Calculated properties

Compound; Space group; Case; Functional; Ionization energy [eV]
ordered Mg0.75Zn0.25O; Imm2; (100) surface plane, 5.2 Å film; r2SCAN+D3(BJ); 5.28